First-principles data

compound	symmetry	method	result
Ba4YbRu3O12	Cm, #8	DFT (r2SCAN)	d_NN(Ru–O) 1.91 Å; d_NN(Yb–O) 2.17 Å; d_NN(Ba–O) 2.79 Å
Rb2UBr5F	Cm, #8	r2SCAN+U	d_NN(U–F) 2.08 Å; d_NN(U–Br) 2.77 Å; d_NN(Rb–F) 2.97 Å; d_NN(Rb–Br) 3.45 Å
Mg2Pd2In	Immm, #71	DFT (r2SCAN)	nearest-neighbour Pd–Pd distance 2.65 Å; d_NN(Pd–In) 2.67 Å; d_NN(Mg–Pd) 2.73 Å
CrHBr4	C2/c, #15	r2SCAN+U+rVV10	d_NN(H–Br) 1.70 Å; d_NN(Cr–Br) 2.50 Å
K2MnCr2Se6	C2/m, #12	r2SCAN+rVV10	d_NN(Mn–Se) 2.50 Å; d_NN(Cr–Se) 2.54 Å; d_NN(K–Se) 3.23 Å
Rb2MnInI6	P-1, #2	r2SCAN+U+rVV10	d_NN(Mn–I) 2.81 Å; d_NN(In–I) 3.00 Å; d_NN(Rb–I) 3.70 Å
Na3Tm2BiS6	C2/m, #12	DFT (r2SCAN)	d_NN(Tm–S) 2.71 Å; d_NN(Bi–S) 2.81 Å; d_NN(Na–S) 2.85 Å
SrMgSn6	Amm2, #38	DFT (r2SCAN)	nearest-neighbour Sn–Sn distance 2.99 Å; d_NN(Mg–Sn) 3.07 Å; d_NN(Sr–Sn) 3.44 Å
Y3Mg3Pt2Al	P-62m, #189	DFT (r2SCAN)	d_NN(Mg–Al) 2.78 Å; d_NN(Mg–Pt) 2.84 Å; d_NN(Y–Pt) 3.03 Å
La2Mn2Cu15	R-3m, #166	DFT (r2SCAN)	nearest-neighbour Mn–Mn distance 2.45 Å; nearest-neighbour Cu–Cu distance 2.47 Å; d_NN(La–Cu) 3.08 Å
Cs2TlCuBr5	Cmc21	r2SCAN+U+rVV10	d_NN(Cu–Br) 2.38 Å; d_NN(Tl–Br) 2.90 Å; d_NN(Cs–Br) 3.48 Å
Ba2MgS2Br2	I4/mmm, #139	r2SCAN+rVV10	d_NN(Mg–S) 2.47 Å; d_NN(Mg–Br) 2.98 Å; d_NN(Ba–S) 3.17 Å
Rb2LiIrCl6	P-3m1, #164	r2SCAN+rVV10	d_NN(Ir–Cl) 2.36 Å; d_NN(Li–Cl) 2.50 Å; d_NN(Rb–Cl) 3.45 Å
NbW3Fe8	P3m1	DFT (r2SCAN)	nearest-neighbour Fe–Fe distance 2.36 Å; d_NN(W–Fe) 2.74 Å; d_NN(Nb–Fe) 2.81 Å
Mg4SnBiN	Cmcm, #63	DFT (r2SCAN)	d_NN(Mg–N) 2.13 Å; d_NN(Mg–Sn) 2.93 Å; d_NN(Mg–Bi) 3.02 Å
Ca7SeBr12	R-3, #148	r2SCAN+rVV10	d_NN(Ca–Br) 2.86 Å; d_NN(Ca–Se) 2.98 Å